Computed values

PET-OMat-S (machine-learned potential) gives Ni3 Pt4 in #8 an incompressibility of 218 GPa.